First-principles data

## AuCu3Hg4 [P4/mmm]
LDA results
remark: doubtful: it includes the strain energy of another functional's geometry
energy of formation: 0.13 eV/atom

## intermetallic HgYAuGa [#216]
r2SCAN results
energy of formation: -0.49 eV/atom

## PbO2 [C2/m]
r2SCAN results
energy of formation: -0.92 eV/atom
experiment: PbO2 (P42/mnm): formation enthalpy -66.3 kcal/mol, or -0.958 eV/atom (298 K)

## As1 Bi3 Ga4 [#121]
HSE06 results
energy of formation: -0.12 eV/atom

## intermetallic NbRuZn2 [#123]
HSE06 results
energy of formation: -0.11 eV/atom

## S1 Sc4 Se4 Te1 [#12]
mBEEF results
energy of formation: -1.77 eV/atom

## tin molybdenum sulfide (SnMoS4) [#6]
r2SCAN+D3(BJ) results
energy of formation: -0.47 eV/atom

## S3 Se1 Sn1 V1 [#156]
LDA results
energy of formation: -0.58 eV/atom

## La2AuGe [Fm-3m]
LDA results
energy of formation: -0.75 eV/atom

## Hg3 S2 Se2 Zn1 [#5]
r2SCAN+D3(BJ) results
energy of formation: -0.41 eV/atom

## calcium scandium lithium sulfide (CaScLiS3) [#12]
r2SCAN results
energy of formation: -2.15 eV/atom

## magnesium beryllium tin arsenide (MgBeSn2As4) [#82]
PET-OMAD-S (machine-learned potential) results
energy of formation: -0.20 eV/atom